formula, case, theory, remark, segregation energy from the film's middle (negative if favorable) [eV per Al]
"slab model of the orthorhombic Pca21 HfO2 (100) surface (free-standing, 6 cation layers)", "polar axis c, 1×2 cell, bare, doped with 1 Al for Hf and 1 F for O per 51 Å² cell, dopants in the outermost cation layer", r2SCAN on r2SCAN+rVV10 geometries, the same calculation in r2SCAN+rVV10 missed its lab check; the doped film is only metastable with the dopants in the middle; includes a rearrangement of a face with the dopants in the middle, -1.419
"anatase TiO2 (101) (bulk I41/amd, free-standing slab, 6 cation layers)", "2×1 cell, bare, doped with 2 Al for Ti and 1 O vacancy per 39 Å² cell, dopants in the outermost cation layer", r2SCAN on r2SCAN+rVV10 geometries, the same calculation in r2SCAN+rVV10 missed its lab check, -0.088